Computed values

Ga8Co4Y in #139, neutral Ga monovacancy (14-fold site), 26-atom cell, from the pure elements / r2SCAN / formation energy E_f: 0.97 eV
Cd6HgSe7 in R3m, neutral Cd vacancy (site 1 of 6), 42-atom cell, from the pure elements / PBEsol / formation energy E_f: 3.11 eV
Ti4C2AsSe in #187, neutral Ti monovacancy (site 1 of 2), 32-atom cell, from the pure elements / PBEsol / formation energy E_f: 4.70 eV
TaCaNO2 in #140, neutral Ca-on-Ta antisite defect, 40-atom cell, from the pure elements / r2SCAN-L (remark: doubtful: it includes the strain energy of another functional's geometry) / formation energy E_f: 6.53 eV
Cd2K2STe2 in #12, neutral native Te interstitial, 28-atom cell, from the pure elements / mBEEF (remark: doubtful: it includes the strain energy of another functional's geometry) / formation energy E_f: 0.95 eV
Han purple in #139, neutral Si monovacancy, 40-atom cell, from the pure elements / PET-OMat-S+D3(BJ) (machine-learned potential) / formation energy E_f: 11.39 eV
CuAlGe in F-43m, neutral Cu-on-Al antisite, 24-atom cell, from the pure elements / r2SCAN / formation energy E_f: 0.47 eV
Rh3Ti2Mg in #123, neutral B interstitial, 24-atom cell, from the pure elements / r2SCAN / formation energy E_f: 1.54 eV
AlCuV2 in #123, neutral Al-on-vanadium antisite defect, 32-atom cell, from the pure elements / r2SCAN+D3(BJ)-ATM / formation energy E_f: -0.05 eV
CrSeBr in P3m1, neutral Cr vacancy, 27-atom cell, from the pure elements / rVV10 / formation energy E_f: 2.04 eV
MgSe2 in #58, neutral Mg monovacancy, 24-atom cell, Se-rich / PBEsol / formation energy E_f: 1.64 eV
HgCd2SeTe2 in #8, neutral Te monovacancy (next to 2 Cd and 2 Hg), 36-atom cell, from the pure elements / HSE06 (remark: doubtful: it includes the strain energy of another functional's geometry) / formation energy E_f: 2.09 eV
AlCdCuS3 in #8, neutral Al-on-Cu antisite defect, 36-atom cell, from the pure elements / r2SCAN (remark: doubtful: it includes the strain energy of another functional's geometry) / formation energy E_f: 2.41 eV
In4GaAl3P8 in Pm, neutral In vacancy (site 4 of 4), 32-atom cell, from the pure elements / HSE06 (remark: doubtful: it includes the strain energy of another functional's geometry) / formation energy E_f: 5.01 eV
Pd9ZrHf2 in #123, neutral Zr-on-Pd antisite defect (site 3 of 4), 24-atom cell, from the pure elements / PET-MAD-S 1.6 (machine-learned potential) / formation energy E_f: 2.35 eV
Bi3Ca5 in #193, neutral Bi monovacancy, 32-atom cell, Ca-rich / r2SCAN / formation energy E_f: 0.57 eV
Al3IrTa2 in #194, neutral Ir-on-Ta antisite defect, 36-atom cell, from the pure elements / PET-OMAD-S (machine-learned potential) / formation energy E_f: 0.20 eV
Mo4WTaP6 in #1, neutral Mo monovacancy (site 4 of 4), 36-atom cell, from the pure elements / OFR2 (remark: doubtful: it includes the strain energy of another functional's geometry) / formation energy E_f: 1.92 eV
InGa5P4As2 in C222, neutral P-on-Ga antisite (site 2 of 3), 24-atom cell, from the pure elements / r2SCAN+D3(BJ) / formation energy E_f: 2.96 eV
In5Sr in #191, neutral Sr monovacancy, 36-atom cell, Sr-rich / PBEsol (remark: doubtful) / formation energy E_f: 2.20 eV
zinc metasilicate in #62, neutral Si monovacancy, 40-atom cell, from the pure elements / r2SCAN+D3(BJ) (remark: doubtful: the cells may differ in a second way, such as a distortion that only some of them made, so their differences needn't come from the stated change) / formation energy E_f: 13.18 eV
Zr4TiN5 in I4/m, neutral N interstitial, 30-atom cell, from the pure elements / r2SCAN / formation energy E_f: 2.45 eV
AlPdIrZr in #216, neutral Zr-on-Pd antisite defect, 32-atom cell, from the pure elements / vdW-DF-C09 (remark: doubtful: it includes the strain energy of another functional's geometry) / formation energy E_f: 1.10 eV
Sn3Pd4SrBa2 in #115, neutral Pd monovacancy (site 2 of 3), 30-atom cell, from the pure elements / SG4 (remark: doubtful: it includes the strain energy of another functional's geometry) / formation energy E_f: 1.30 eV